DFT (PBEsol) gives TaW2CN2 [P3m1, trigonal] a volume of 10 Å³ per atom.
DFT (PBEsol) predicts that RhCo3Pt [R3m, rhombohedral] (biaxial ε∥ = +0.8%, (0001) plane) has a volume of 12 Å³ per atom.